First-principles data

## PbZnSe2 (R-3m, #166)
GGA-PBEsol results
ΔEf: -0.44 eV per atom

## Sn2SiC (Cm, #8)
GGA-PBEsol results
ΔEf: 0.54 eV per atom

## vacancy-ordered double perovskite Cs2TeI6
DFT-LDA results
ΔEf: -1.19 eV per atom

## Ni5Co3Al8 (Pmmm, #47)
SevenNet-l3i5 (machine-learned potential) results
ΔEf: -0.67 eV per atom